First-principles data

ScRh4Al3 [R-3m] was studied in LDA, where its DOS near E_F (about ±0.2 eV) equals 0.277 states/eV per atom.

Within r²SCAN, SnSiP2 [I-42d] is found to have a DOS near E_F (about ±0.2 eV) of 0.115 states/eV per atom.

scandium monoantimonide (ScSb) [P4/mmm, no. 123] was studied in WC, where its DOS near E_F (about ±0.2 eV) equals 1.243 states/eV per atom and its average Fermi velocity equals 2.883 10⁵ m/s.

Within GGA-PBEsol, RhTa [P4/mmm, no. 123] is found to have a DOS near E_F (about ±0.2 eV) of 0.726 states/eV per atom, an average Fermi velocity of 6.448 10⁵ m/s, a Voigt–Reuss–Hill shear modulus of 94.49 GPa, a Young's modulus (Voigt–Reuss–Hill average) of 253.1 GPa, a second-order elastic constant C11 of 426.4 GPa and a second-order elastic constant C12 of 155.9 GPa.

tungsten diboride (WB2) [R-3m, no. 166] was studied in BEEF-vdW, where its DOS near E_F (about ±0.2 eV) equals 0.136 states/eV per atom, its Voigt–Reuss–Hill shear modulus equals 247.1 GPa, its Young's modulus (Voigt–Reuss–Hill average) equals 585.5 GPa, its second-order elastic constant C11 equals 562.5 GPa, its second-order elastic constant C12 equals 172.6 GPa and its second-order elastic constant C13 equals 113.2 GPa.

AlCo2Si2 [P-3m1, no. 164] ((0001) biaxial strain, ε = -2%) was studied in r²SCAN, where its DOS near E_F (about ±0.2 eV) equals 0.262 states/eV per atom, its energy relative to the unstrained structure equals 12.39 meV per atom and its direction-averaged in-plane stress σ_ip (positive for tension) equals -8.391 GPa.

Within vdW-DF2, C5Ta4W [R3m, no. 160] is found to have a DOS near E_F (about ±0.2 eV) of 0.376 states/eV per atom.

AgBaGa2Pb [Imm2, no. 44] was studied in WC, where its DOS near E_F (about ±0.2 eV) equals 0.438 states/eV per atom.